Computed values

| Crystal | Symmetry | Method | Average bond length from Ag to its 12 closest atoms [angstrom] | Average bond length from Au to its 12 closest atoms [angstrom] |
|---|---|---|---|---|
| Ag₂Au₄In | Cm | DFT-r2SCAN | 2.932 | 2.942 |
| Lu₃Pd₆AgAu₂ | C2/m | DFT-r2SCAN | 2.901 | 2.897 |